First-principles data

Crystal & Space group & Method & Result \\
\hline
tetragonal GaSc$_2$ & I4/mmm, No. 139 & MACE-MPA-0 (machine-learned potential) & shear modulus (VRH average) 31.55 GPa; Young's modulus (Voigt–Reuss–Hill average) 81.62 GPa; single-crystal elastic constant C11 103.4 GPa; single-crystal elastic constant C12 24.27 GPa; single-crystal elastic constant C13 65.00 GPa; single-crystal elastic constant C33 95.39 GPa \\
Ir4RhAl5 & P4/m & PET-OMAD-S (machine-learned potential) & shear modulus (VRH average) 111.0 GPa; Young's modulus (Voigt–Reuss–Hill average) 285.0 GPa; single-crystal elastic constant C11 363.4 GPa; single-crystal elastic constant C12 135.2 GPa; single-crystal elastic constant C13 159.8 GPa; single-crystal elastic constant C33 342.8 GPa \\
trigonal HgCd$_3$Se$_2$Te$_2$ & P3m1, No. 156 & PBEsol & shear modulus (VRH average) 13.93 GPa; Young's modulus (Voigt–Reuss–Hill average) 37.95 GPa; single-crystal elastic constant C11 65.89 GPa; single-crystal elastic constant C12 38.83 GPa; single-crystal elastic constant C13 31.99 GPa; single-crystal elastic constant C33 75.17 GPa \\
monoclinic Bi$_3$SbS$_4$Te$_2$ & Pm, No. 6 & HSE06+D3(BJ) & shear modulus (VRH average) 24.48 GPa; Young's modulus (Voigt–Reuss–Hill average) 61.19 GPa; highest phonon frequency at q = 0 for the cell used in the calculation 267.3 cm^-1; polycrystalline Poisson's ratio ν (Hill average) 0.250 \\